Calculated properties

Ba2AuS2Br (R-3m, rhombohedral) by hybrid DFT (HSE06) → volume 38.2 Å³/atom
yttrium iridium germanide Y4Ir7Ge6 (Im-3m, cubic) by PET-OMAD-S (machine-learned potential) → volume 16.8 Å³/atom
Ti-Ni compound Ti2Ni7 (Fmmm, orthorhombic) by EAM (force field) → volume 12.3 Å³/atom
Cs3RbNa2BiAs (P3m1, trigonal) by WC → volume 40.6 Å³/atom